{"compound": "Rb2TiBr4Cl2", "space_group": "I4/mmm", "method": "MS1", "ΔE_mix vs. Fm-3m Rb2TiBr6 and Fm-3m Rb2TiCl6 [meV/atom]": 1.637}
{"compound": "Heusler AlRu2Nb", "system": "+1% uniaxial strain along [111]", "method": "LDA", "theoretical electronic band gap [eV]": 0.00}
{"compound": "GaMn2C MAX phase", "method": "LDA", "formation energy [eV/atom]": -0.19}
{"compound": "tetragonal Zr4CN2", "space_group": "I-4m2", "system": "on the lattice of Nb4CN2", "method": "GGA-PBEsol", "300 K lattice-scattering resistivity in the basal plane [uOhm cm]": 35.47, "phonon-limited resistivity along the c axis at 300 K [uOhm cm]": 37.73, "electron-phonon mass enhancement parameter λ": 0.870, "electron mean free path λ (300 K) [nm]": 2.974}
{"compound": "hexagonal SnHf4PN2", "space_group": "P-6m2", "method": "MACE-MPA-0 (machine-learned potential)", "remark": "without LO-TO splitting", "highest optical phonon frequency at Γ [cm⁻¹]": 319}
{"compound": "BaS2", "space_group": "Immm", "method": "GAM", "lowest optical phonon frequency at Γ (imaginary shown as negative) [cm⁻¹]": 88.17}
{"compound": "monoclinic SnAl2ZnN4", "space_group": "Pm", "method": "r²SCAN", "remark": "doubtful", "low-frequency dielectric constant": 9.9}
{"compound": "orthorhombic Al3Ir3Ti2HfMg3", "space_group": "Imm2", "method": "WC", "remark": "doubtful: it includes the strain energy of another functional's geometry", "ΔE_mix vs. F-43m MgTiIrAl and F-43m MgHfIrAl [meV/atom]": 2.433}